{"formula": "Ga4Au8Ca", "sg": "I4/mmm", "xc": "r²SCAN", "unscreened plasma energy of free electrons [eV]": 6.05, "least unscreened plasma energy over polarisations [eV]": 5.68, "plasmonic quality −ε1/ε2 at 633 nm": 1.0, "sunlight absorbed by an opaque piece [%]": 24, "daylight through a 10 nm film [%]": 26, "width of hyperbolic range [eV]": 0.00}